DFT results

DFT (PBEsol) run on Pt5PdGe2Si in No. 38 finished: shear modulus (Hill average) = 49.94 GPa, Young's modulus (Hill average) = 139.2 GPa, Poisson's ratio (Hill average) = 0.394, longitudinal speed of sound in a polycrystal = 4.268 km/s, transverse speed of sound in a polycrystal = 1.788 km/s, elastic Debye temperature = 245.1 K
SOGGA run on TaMn2Si in No. 225, neutral vacant silicon site, 32-atom simulation cell finished: density of states within about 0.4 eV of the Fermi level = 0.682 states/eV per atom, spin polarisation near the Fermi level = -66.05 %, net spin moment of the cell = 11.92 μB, largest spin moment on one atom = 1.369 μB
DFT (PBEsol) run on Zr5Fe4Co(110) surface in No. 123, 6.6 Å thick film (remark: doubtful) finished: density of states within about 0.2 eV of the Fermi level = 1.224 states/eV per atom, spin polarisation near the Fermi level = -38.63 %
r2SCAN meta-GGA run on Ge15Si in P1, neutral Ge vacancy (site 8 of 15), 32-atom cell finished: mean outward shift of the defect site's first shell of neighbours = -0.149 Å, largest shift of a host atom = 0.371 Å
r2SCAN+D3(BJ) run on ordered Mg0.5Cd0.5O in No. 59, neutral vacant oxygen site (next to 2 Cd and 4 Mg), 32-atom simulation cell finished: calculated widest gap near the Fermi level = 1.625 eV, calculated gap between filled and empty levels = 1.625 eV
DFT (PBEsol) run on Li2SiO3 in Cmc21 finished: formation energy = -2.61 eV/atom [measured: formation enthalpy -1649.5 kJ/mol, or -2.8493 eV/atom (single crystal, 298.15 K)]
HSE06 hybrid DFT run on Al5NAs3Sb in No. 8 finished: calculated band gap = 0.00 eV
r2SCAN+D3(BJ)+SOC run on C14 ZrV2(10-10) surface, 13.4 Å thick film finished: surface energy = 2.48 J/m2